- Ta2W3Ga (space group Cmmm): DFT (PBEsol) DOS within ~0.2 eV of EF 0.630 states/eV per atom